At the HSE06 level, a (11-20)-oriented surface of CsHgBiF6 (cesium mercury bismuth fluoride) [P312] (9.4 Å slab) shows a calculated min. direct gap of 4.432 eV.
At the optPBE-vdW level, a (11-20)-oriented surface of MgZn2SSe2 [P3m1] (6.0 Å slab) shows a calculated min. direct gap of 2.196 eV.